DFT results

We ran ωB97M-V/C-PCM//B3LYP-D4 with no outer waters on the aqueous half-reaction [MoOF(OH)4]²⁻ + H⁺ + e⁻ ⇌ [MoF(OH)5]²⁻ (remark: the same calculation in ωB97M-V/SMD missed its lab check) and found that its E°_red (vs. SHE) is -0.33 V.